Si0.5Ge0.5(100)-(2×1), with one H on each dimer atom, surface Si atom (bonded to H, Si and Ge, and to C of the adsorbate; 0.1 Å above the adsorbate-free surface's top heavy atom) beside reacted AlMe3 (split into C2H6Al (on Ge) and CH3 (on Si)), coverage 0.82 per nm²
functional: r2SCAN ΔSCF on r2SCAN+rVV10 geometries
remark: its lab check passed, but had no case like this; one random arrangement of the alloy; other products may be lower
Si 2p3/2 binding energy (referenced to the vacuum level of the adsorbate-free surface, calibrated to one measured line): 104.66 eV
Si 2p3/2 binding energy shift relative to the substrate peak: 0.71 eV
initial-state part of BE(Si 2p3/2) − BE(substrate Si 2p3/2): 0.28 eV
final-state contribution to the Si 2p3/2 core-level shift relative to the substrate peak: 0.43 eV

amorphous SiO2 with 2.1 OSiMe3 and 2.1 OH per nm², surface Si atom (bonded to O and 2 C, and to F of the adsorbate; 1.3 Å below the adsorbate-free surface's top heavy atom) beside reacted MoF6 (split into CH3F5Mo (with CH3 from the slab, with no bond to the surface) and F (on Si)), coverage 0.69 per nm²
functional: r2SCAN ΔSCF on r2SCAN+rVV10 geometries
remark: its lab check passed, but had no case like this; one small patch, and a learned potential made the glass; the surface is metastable, as it has a lower form; other products may be lower
Si 2p3/2 binding energy (referenced to the vacuum level of the adsorbate-free surface, calibrated to one measured line): 107.11 eV
Si 2p3/2 binding energy shift relative to the substrate peak: -1.27 eV
initial-state part of BE(Si 2p3/2) − BE(substrate Si 2p3/2): -1.22 eV
final-state contribution to the Si 2p3/2 core-level shift relative to the substrate peak: -0.05 eV

p(2×2) asymmetric-dimer reconstruction of clean Si(100), surface Si atom (bonded to 3 Si, and to Cl of the adsorbate; 0.3 Å below the adsorbate-free surface's top heavy atom; one of 3 alike) beside reacted InCl3 (split into In (on Si) and 3 × Cl (on Si)), coverage 0.85 per nm²
functional: PBEsol ΔSCF on r2SCAN+rVV10 geometries
remark: its lab check passed, but had no case like this; other products may be lower
Si 2p3/2 binding energy (referenced to the vacuum level of the adsorbate-free surface, calibrated to one measured line): 105.18 eV
Si 2p3/2 binding energy shift relative to the substrate peak: 0.84 eV

gaseous bis(bis(trimethylsilyl)amido)tin (Sn(hmds)2), Si atom (bonded to N and 3 C; one of 4 alike), isolated molecule
functional: HSE06 ΔSCF on r2SCAN+rVV10 geometries
Si 2p3/2 CEBE (vs. vacuum, calibrated to one measured line): 105.60 eV
Si 2p3/2 XPS peak shift in binding energy, referenced to Si with 4 bonded H neighbours in SiH4 vapour: -1.50 eV

clean (010) face of orthorhombic NiSi (Pnma, shortest axis b), surface Si atom (bonded to 4 Ni and Si, and to S of the adsorbate; level with the adsorbate-free surface's top heavy atom) beside reacted EtSH (split into C2H5S (on Si) and H (on Si)), coverage 0.89 per nm²
functional: RPBE ΔSCF on r2SCAN+rVV10 geometries
remark: its lab check passed, but had no case like this; the thin slab distorts; the surface is metastable, as it has a lower form; other products may be lower
Si 2p3/2 binding energy (referenced to the Fermi level, calibrated to one measured line): 99.64 eV
Si 2p3/2 binding energy shift relative to the substrate peak: -0.03 eV

pristine CoSi2(111) terminated by a complete Si–Co–Si triple layer, surface Si atom (bonded to 3 Co and 3 Si, and to C of the adsorbate; 0.6 Å above the adsorbate-free surface's top heavy atom) beside intact adsorbed acetone, coverage 0.91 per nm²
functional: PBEsol ΔSCF on r2SCAN+rVV10 geometries
remark: its lab check passed, but had no case like this; a bond of the surface opens
Si 2p3/2 binding energy (referenced to the Fermi level, calibrated to one measured line): 99.48 eV
Si 2p3/2 binding energy shift relative to the substrate peak: -0.10 eV

(0001)-oriented β-Si3N4 with surface concentrations of 6.0 × 10¹⁴ NH2/cm² and 6.0 × 10¹⁴ NH/cm², surface Si atom (bonded to 3 N, and to C of the adsorbate; 1.4 Å below the adsorbate-free surface's top heavy atom) beside reacted CO (turned into CH2NO (with NH2 from the slab, on Si)), coverage 0.67 per nm²
functional: PBEsol ΔSCF on r2SCAN+rVV10 geometries
remark: its lab check passed, but had no case like this; other products may be lower
Si 2p3/2 binding energy (referenced to the vacuum level of the adsorbate-free surface, calibrated to one measured line): 104.47 eV
Si 2p3/2 binding energy shift relative to the substrate peak: -0.08 eV

O-covered Ir(111) (0.25 ML, fcc sites, 2×2), Si atom (bonded to 3 Cl and Si; one of 2 alike) of intact adsorbed Si2Cl6, coverage 0.98 per nm²
functional: RPBE ΔSCF on r2SCAN+rVV10 geometries
remark: its lab check passed, but had no case like this; at best metastable, as a reacted form is lower
Si 2p3/2 binding energy (referenced to the Fermi level, calibrated to one measured line): 102.43 eV

bare C54-TiSi2(001), Si atom (in SiH3; bonded to 3 H, and to 2 Si and 2 Ti of the surface) of reacted Si2H6 (split into 2 × SiH3 (on Si and Ti)), coverage 0.64 per nm²
functional: PBEsol ΔSCF on r2SCAN+rVV10 geometries
remark: its lab check passed, but had no case like this; the thin slab distorts; the surface is metastable, as it has a lower form; other products may be lower
Si 2p3/2 binding energy (referenced to the Fermi level, calibrated to one measured line): 100.22 eV
Si 2p3/2 binding energy shift relative to the substrate peak: 1.06 eV

pristine (110) facet of rutile-type TiO2, Si atom (in C3H9Si; bonded to 3 C, and to O of the surface) of the adsorbed product of the step SiMe3(NMe2) → SiMe3* + NMe2*, coverage 0.87 per nm²
functional: r2SCAN ΔSCF on r2SCAN+rVV10 geometries
remark: its lab check passed, but had no case like this; the product may have lower forms
Si 2p3/2 binding energy (referenced to the vacuum level of the adsorbate-free surface, calibrated to one measured line): 106.36 eV

HfO2(-111) (monoclinic, fluorinated, F coverage 18.3 nm⁻²), Si atom (bonded to 2 N and 2 C) of intact adsorbed SiMe2(NMe2)2, coverage 0.76 per nm²
functional: HSE06 ΔSCF on r2SCAN+rVV10 geometries
remark: its lab check passed, but had no case like this; the surface is metastable, as it has a lower form; a bond of the surface opens
Si 2p3/2 binding energy (referenced to the vacuum level of the adsorbate-free surface, calibrated to one measured line): 109.05 eV

O(2×1)/Mo(110) with threefold-hollow adsorption at θ_O = 0.5, Si atom (bonded to 4 H) of intact adsorbed SiH4, coverage 0.89 per nm²
functional: PBEsol ΔSCF on r2SCAN+rVV10 geometries
remark: its lab check passed, but had no case like this; at best metastable, as a reacted form is lower
Si 2p3/2 binding energy (referenced to the Fermi level, calibrated to one measured line): 100.33 eV

gaseous tetraethoxysilane (Si(OEt)4), Si atom (bonded to 4 O), isolated molecule
functional: PBEsol ΔSCF on r2SCAN+rVV10 geometries
Si 2p3/2 CEBE (vs. vacuum, calibrated to one measured line): 107.36 eV
Si 2p3/2 XPS peak shift in binding energy, referenced to Si with 4 bonded H neighbours in SiH4 vapour: 0.26 eV

bare W(110) slab, Si atom (in C3H9Si; bonded to 3 C, and to 3 W of the surface) of the adsorbed product of the step SiMe3(NMe2) → SiMe3* + NMe2*, coverage 0.88 per nm²
functional: RPBE ΔSCF on r2SCAN+rVV10 geometries
remark: its lab check passed, but had no case like this; the product may have lower forms
Si 2p3/2 binding energy (referenced to the Fermi level, calibrated to one measured line): 99.94 eV

bare α-Al2O3(0001), Si atom (in Cl3Si; bonded to 3 Cl, and to O of the surface) of reacted SiCl4 (split into Cl3Si (on Al and O) and Cl (on Al)), coverage 0.73 per nm²
functional: r2SCAN ΔSCF on r2SCAN+rVV10 geometries
remark: its lab check passed, but had no case like this; other products may be lower
Si 2p3/2 binding energy (referenced to the vacuum level of the adsorbate-free surface, calibrated to one measured line): 108.91 eV

am-InGaZnO4 with a surface OH concentration of 6.9 per nm², Si atom (in a molecule with no bond to the surface; bonded to N and 3 C) of intact adsorbed SiMe3(NMe2), coverage 0.86 per nm²
functional: HSE06 ΔSCF on r2SCAN+rVV10 geometries
remark: its lab check passed, but had no case like this; one small patch, and a learned potential made the glass; the surface is metastable, as it has a lower form
Si 2p3/2 binding energy (referenced to the vacuum level of the adsorbate-free surface, calibrated to one measured line): 105.45 eV